DFT results

DFT-HSE06 predicts that the point defect Sn_Zr in monoclinic ZrO2 (overall spin moment 1 μB when the defect charge is +1, 0 μB when it is 0) (remark: the host also self-traps holes; from an extrapolated curve; such barriers missed their lab check, and real ones can be far lower) has a hole capture barrier Eb (classical, CCD, initial charge state q = 0) of 0.14 eV and a Marcus hole-capture barrier, q = 0 of 0.15 eV.
HSE06 on r²SCAN geometries gives an In atom (bonded to 5 O; to 6 O without the defect; 2.50 Å from the defect) at an O vacancy with one H 3.0 Å away (charge -1; as H on metal; the missing O was bonded to 2 Ga and 1 Zn; the metals nearest to the vacant site are Zn at 1.8 Å, In at 2.0 Å, In at 2.5 Å, Ga at 3.3 Å and Ga at 3.5 Å) in In-Ga-Zn oxide (amorphous, 2:3:1 metal atomic ratio) (remark: such values missed their lab check, which had only other elements; a learned potential made the glass; metals trap two of the electrons, and in HSE06 such forms are almost never as stable as charge +1; includes a lasting rearrangement of the glass) a ¹¹⁵In NMR quadrupolar coupling parameter C_Q of 217 MHz.